DFT results

Crystal; Symmetry; Case; Theory; Remark; Softest optical mode frequency at q = 0 (negative if unstable) [cm^-1]
ordered K0.5Na0.5InSi; P4mm, No. 99; -; PET-OMat-S (machine-learned potential); -; 76.97
Y3MgO; Pm-3m, No. 221; -; PBEsol; -; 128.8
CdBa4; I4/m, No. 87; -; r²SCAN; -; 40.45
Zr3MnO; Pm-3m; -; HISS; -; 165.9
Tl2SCl6; Immm, No. 71; -; PET-MAD-S 1.6 (machine-learned potential); -; 38.78
ScAu3Al2; P4/mmm; -; PET-MAD-S 1.6 (machine-learned potential); -; 35.50
cobalt monosilicide; Pnma, No. 62; (001) in-plane biaxial strain of +2.4%, no out-of-plane cell relaxation; r²SCAN; -; 151.8
AlCo2Si2; P-3m1, No. 164; under biaxial strain of +2% in the (0001) plane; PET-OMat-S (machine-learned potential); -; 185.2
In3Zr; I4/mmm, No. 139; (001) in-plane biaxial strain of +2.4%, no out-of-plane cell relaxation; LDA; -; 70.06
RbFeSe2; I-4m2; -; r²SCAN; "not the ground state; doubtful: it relaxed to a cell whose proportions differ from the given one's by over 8%"; 72.29
Tl3CuP2Te2; P-4m2, No. 115; at the lattice parameters of CuIn3P2Te2; PBEsol; -; 27.37
SnAuCo; I4/mmm, No. 139; -; HSE06; -; 67.93